Calculated properties

We ran isotropic Eliashberg theory in PBEsol on PdSeS in P2₁3 and found that its superconducting critical temperature Tc from the isotropic Eliashberg equations is 9.2 K. When RbTaB₆O₁₂ in P2₁3 is calculated with HSE06, the calculated smallest direct gap is 6.44 eV. We ran r2SCAN+rVV10 on Cs₂TlAsI₆ in R3̄ and found that its volume per atom is 44.3 A^3/atom. When BaCeNi₂P₂ in P3̄m1 is calculated with PBEsol, the line resistivity at 8 nm linewidth and 300 K (square cross-section) is 75.4 uOhm cm. We ran r2SCAN on ScZrPdN in Cmcm and found that its net spin moment is 0.00 μ_B/atom. When LaAlN2 in P4/nmm is calculated with r2SCAN, the calculated energy band gap is 0.27 eV. When Ta₄AlC₅ in I4/m is calculated with PBE, the net spin moment is 0.00 μ_B/atom. When KCd₄As₃ in P4/mmm is calculated with r2SCAN+rVV10, the E_compound − E_competing phases is 28 meV per atom. When CuHf₂Se₄Br in P3̄m1 is calculated with HSE06+D3, the volume per atom is 23.2 A^3/atom. We ran an independent-particle absorption spectrum (r2SCAN, shifted to HSE06's gap) on zircon-type LuPO4 in I41/amd (gap: HSE06, wavelength: 589, thickness: 500) and found that its calculated energy of the absorption threshold above the fundamental gap is 0.44 eV, its difference in optical absorption threshold between polarizations is 0.10 eV, its α(589 nm) is 0.00 per μm, its theoretical maximum solar cell efficiency for a film 500 nm thick is 0.0 %, its index of refraction at 589 nm is 1.78 and its birefringence at 589 nm is 0.068. Measurements on it find a refractive index of 1.855 (at 589 nm, along c). When Ba₂(OH)₃I in P6̄2m is calculated with r2SCAN, of the electrons alone, at long wavelengths, the birefringence is 0.044 and the optical refractive index is 1.831. When LaCo₂NiB₂ in Cmmm is calculated with r2SCAN, the largest atomic magnetic moment is 0.85 Bohr magnetons, the magnetic polarization J is 0.00 T, the magnitude of the spin polarization at the Fermi level is 0.0 % and the energy change from FM to the most stable non-FM ordering is -30.4 meV per magnetic atom. We ran r2SCAN on NaZn₃BO₅ in P1 and found that its ρ is 4.88 g/cm^3, its E_compound − E_competing phases is 98 meV per atom and its cohesion energy is 4.45 eV per atom. When La₂CF in R3̄m is calculated with r2SCAN, the E_compound − E_competing phases is 22 meV per atom. When ruarsite (RuAsS) is calculated with r2SCAN, the net spin moment is 0.00 μ_B/atom. We ran r2SCAN+rVV10 on potassium selenocyanate in P2₁/c and found that its ρ is 2.57 g/cm^3, its E_compound − E_competing phases is 153 meV per atom and its cohesion energy is 4.45 eV per atom. When it is measured, the density is 2.347 g/cm³.